Calculated properties

At the rev-vdW-DF2 level, lead selenide [P63/mmc] shows a D(E) averaged from about 0.2 eV below to about 0.2 eV above E_F of 0.033 states/eV per atom, a Voigt–Reuss–Hill shear modulus of 23.18 GPa, a VRH Young's modulus of 59.98 GPa, a ΔE relative to the B1 phase of 53.71 meV atom⁻¹, a Poisson's ratio (Hill) of 0.294 and a longitudinal wave velocity of the polycrystalline aggregate of 3.150 km s⁻¹. Experimentally, PbSe (Fm-3m) has a shear modulus of 25.4 GPa, a Young's modulus of 65.2 GPa (300 K, from measured sound speeds, ultrasonic pulse-echo) and a Poisson's ratio of 0.29 (300 K, from measured sound speeds, ultrasonic pulse-echo). Experimentally, PbSe (NaCl type, Fm-3m) has a longitudinal speed of sound of 3220 m/s, or 3.22 km/s.
According to LDA, CsAuF2 [R-3m] (remark: doubtful: the gap is so narrow that the bands may be inverted) has an electron band mass of 0.54 mₑ.
According to r2SCAN, Al3InSe6 [Cm] has a calculated E_g^dir of 1.146 eV.
According to LDA, GeTi2C2Sn [P3m1] has a D(E) averaged from about 0.2 eV below to about 0.2 eV above E_F of 0.472 states/eV per atom.
According to r2SCAN, KYO2 [P63/mmc] (at 1.5 GPa) has a calculated energy gap of 1.66 eV.
According to PBEsol, P2O2Se [I4/mmm] has a calculated energy gap of 0.00 eV.
At the PBEsol level, Zr3SiO8 [R-3m] shows a volume per atom of 10.4 A^3/atom.
At the HSEsol level, Cu6Sb3As [R-3m] shows a calculated energy gap of 0.00 eV.
According to MACE-MPA-0+D3(BJ) (machine-learned potential), BaMg2P2 [P-3m1] (-1.2% biaxial strain in the (10-10) plane) has a strain-induced change in total energy of 2.715 meV atom⁻¹ and a direction-averaged in-plane stress σ_ip (positive for tension) of -1.534 GPa.
At the PBEsol level, Mg7Li [P-6m2] shows a D(E) averaged from about 0.2 eV below to about 0.2 eV above E_F of 0.389 states/eV per atom.
According to LAK, W3MoS12 [P4/mmm] (remark: doubtful: it includes the strain energy of another functional's geometry) has an E_form of 0.00 eV/atom.
According to r2SCAN, ruthenium tetraboride [Pnnm] (at 8 GPa) has a D(E) averaged from about 0.2 eV below to about 0.2 eV above E_F of 0.225 states/eV per atom.
According to PW91, PdBi [Cmc21] (remark: doubtful: it includes the strain energy of another functional's geometry) has an E_form of -0.29 eV/atom.
According to PBE+D3(BJ), cupric oxide [P63/mmc] (remark: doubtful) has a unit cell dimension c of 17.00 Å.
According to PBEsol, Ga2In2P3Sb [Amm2] (Pm order) has a volume per atom of 24.7 A^3/atom.
At the PBEsol level, AlCuMo [Imma] (at 12 GPa) shows a volume per atom of 13.9 A^3/atom.
At the PET-OMat-S (machine-learned potential) level, GaBP2 [R3m] (on the lattice of AlBP2) shows an elastic constant C44 of 65.29 GPa, a Poisson's ratio (Hill) of 0.214, a longitudinal wave velocity of the polycrystalline aggregate of 7.294 km s⁻¹, a speed of sound (shear waves, polycrystal) of 4.400 km s⁻¹ and an elastic Debye temperature θ_D of 572.8 K.
According to PBEsol, a sheet of SnPt2S2Te3Se (+1.2% uniaxial strain along a shortest lattice vector) has an electron band mass of 0.96 mₑ.
At the PBE level, CuCoSi2 [Pmn21] shows an E_form of -0.21 eV/atom.
At the rev-vdW-DF2 level, Mo4STe7 [Pm] (+3.6% shear strain between [100] and [001]) shows a strain-induced change in total energy of 1.843 meV atom⁻¹ and a σ_shear of 0.663 GPa.
At the PET-OMat-S (machine-learned potential) level, MnFeNi6 [P4/mmm] (-1.2% biaxial strain in the (001) plane) shows a strain-induced change in total energy of 2.398 meV atom⁻¹ and a direction-averaged in-plane stress σ_ip (positive for tension) of -2.947 GPa.
According to PBE+D4, indium antimonide-I (-1% biaxial strain in the (111) plane) has a strain-induced change in total energy of 1.861 meV atom⁻¹ and a direction-averaged in-plane stress σ_ip (positive for tension) of -0.875 GPa.
At the HSE03 level, scandium oxide [R-3c] shows a calculated E_g^dir of 5.935 eV. As measured, Sc2O3 (cubic, Ia-3) has a band gap of 6.0 eV.
According to PBEsol, HZO [P-4m2] (+2% biaxial strain in the (001) plane, other dimensions held) (remark: without LO-TO splitting) has a highest-frequency Γ mode without LO–TO splitting of 630 1/cm.
According to PBEsol, BaCaF4 [R-3m] has an E_form of -3.85 eV/atom.
According to PBE, MgCdSSe [P3m1] (+0.5% biaxial strain in the (11-20) plane) has a lattice parameter along the a axis of 4.225 Å, a unit cell dimension c of 13.76 Å, a mass density of 3.888 g/cm3, a mean nearest-neighbour (NN) spacing of 2.566 Å, a smallest first-neighbour distance of cadmium of 2.569 Å and a largest Cd–ligand distance in the first coordination shell of 2.639 Å.
At the MACE-MPA-0 (machine-learned potential) level, InGaAl2Sb4 [Pm] shows a B_0 of 48 GPa.
According to LDA, ZrPbCl6 [Pmma] (remark: doubtful: it includes the strain energy of another functional's geometry) has an E_form of -1.44 eV/atom.
According to SevenNet-l3i5 (machine-learned potential), MoW [R-3m] (at 6 GPa) (remark: doubtful: it relaxed to a cell whose proportions differ from the given one's by over 8%; without LO-TO splitting) has a highest-frequency Γ mode without LO–TO splitting of 179 1/cm.
According to PBEsol, MoNbN2 [R-3m] has a mass density of 8.834 g/cm3, a mean nearest-neighbour (NN) spacing of 2.166 Å, a lattice parameter along the a axis of 3.097 Å, a unit cell dimension c of 14.72 Å and an average distance from the Nb site to its 6 nearest neighbors of 2.173 Å.
According to PBEsol, SnTiSe4 [Imma] has a volume per atom of 24.1 A^3/atom.
According to PBE, Bi3AgNa2S6 [C2/m] (+1% biaxial strain in the (001) plane) has an electron band mass of 0.24 mₑ.